Computed values

rev-vdW-DF2 gives HCOOH* on Ru(0001) bearing 1.9 pre-adsorbed 1,3-cyclohexadiene (chd) molecules per nm² (1.59 nm² cell, chd: 1,3-cyclohexadiene) a shortest O–Ru bond length between adsorbate and surface of 2.19 angstrom, a max. O-C bond length (adsorbate) of 1.31 angstrom, an intramolecular C–H bond length of the adsorbed species of 1.10 angstrom and an intramolecular O–H bond length of the adsorbed species of 1.04 angstrom.